Computed values

ordered In0.5Ga0.5YN2 in P-42m; HSEsol; calculated smallest direct gap 1.527 eV
WO3 in Pm-3m, -2% uniaxial strain along [110]; B3LYP; calculated band gap 1.99 eV [expt.: WO3 (P21/c): band gap 2.7 eV (n-type)]
AgCu2Al3O6 in C2/m, -1.5% biaxial strain in the (001) plane; GGA-PBEsol; mean electron mass 0.63 electron masses
Na4CuPdF8 in P-1; MACE-MPA-0+D3(BJ) (machine-learned potential); volume 13.0 Å³ per atom